PBEsol on HSE06 geometries run on diamond cubic Si, (Zn(Si) + O(i)) complex, charge -1, spin 1/2, about Cs symmetry, nucleus: Zn with 4 Si at 2.34 to 2.48 Å, part of the defect, 2.48 Å from the atom with the most spin (remark: the isotropic part lacks core polarization) finished: ⁶⁷Zn isotropic hyperfine interaction A_iso = -1.59 MHz, axial hyperfine parameter b(⁶⁷Zn) (where A∥ = a + 2b) = 8.96 MHz
DD-PBE0 on HSE06 geometries run on InGaZnO4 in P2/m, (Zn(Ga) + H(i)) complex, Ga and Zn ordered in rows, charge +1, spin 1/2, about C1 symmetry, nucleus: Zn with 5 O at 1.93 to 2.17 Å, part of the defect, 2.06 Å from the atom with the most spin (remark: the isotropic part lacks core polarization) finished: ⁶⁷Zn isotropic hyperfine interaction A_iso = -13.1 MHz, axial hyperfine parameter b(⁶⁷Zn) (where A∥ = a + 2b) = -0.67 MHz
DD-PBE0 on HSE06 geometries run on wurtzite ZnO in P63mc, Sn on Zn's site, charge +1, spin 1/2, about C3v symmetry, nucleus: Zn with 4 O at 1.94 to 2.05 Å, 3.29 Å from the atom with the most spin, mean of 3 alike (remark: probably depends on the cell's size; the isotropic part lacks core polarization) finished: ⁶⁷Zn isotropic hyperfine interaction A_iso = 16.1 MHz, axial hyperfine parameter b(⁶⁷Zn) (where A∥ = a + 2b) = 0.27 MHz
HSE run on c-In2O3, (Zn(In) + H(i)) complex, charge +1, spin 1/2, on the In site with 6 O at a mean 2.19 Å, about C1 symmetry, nucleus: Zn with 4 O at 1.97 to 2.12 Å, part of the defect, 2.61 Å from the atom with the most spin (remark: the isotropic part lacks core polarization) finished: ⁶⁷Zn isotropic hyperfine interaction A_iso = -20.3 MHz, axial hyperfine parameter b(⁶⁷Zn) (where A∥ = a + 2b) = 1.38 MHz